| formula | case | functional | remark | result |
|---|---|---|---|---|
| methylated amorphous SiO2 as a model for SiOCH, with 2.8 Si–CH3 nm⁻² and 1.4 OH nm⁻² | Mo(C6H6)2 adsorbed, in-plane cell area 1.45 nm² | ωB97M-V//r2SCAN+rVV10 | not checked against measurements; a structure isn't fully relaxed; one patch of a glass that a learned potential made; the slab may have a lower form | molecular ΔE_ads (negative for binding) -0.82 eV |
| low-density a-InGaZnO4 model with ρ = 5.53 g·cm⁻³ | In atom (bonded to 5 O; 3.26 Å from the defect) at interstitial H (charge -1; as H on metal; nearest metals In at 1.8 Å, In at 2.0 Å, In at 3.3 Å, Zn at 3.4 Å and Ga at 3.4 Å) | r²SCAN | not checked against measurements; a learned potential made the glass; usually not the lowest form at this charge; without the cell's charged background, about 0.2 eV higher per unit of positive charge; with the core hole its sign may differ | initial-state In 1s core-level binding energy shift relative to the In average in the defect-free film -0.05 eV; In 1s binding energy shift without final-state effects, relative to the same atom in the absence of the defect 0.00 eV |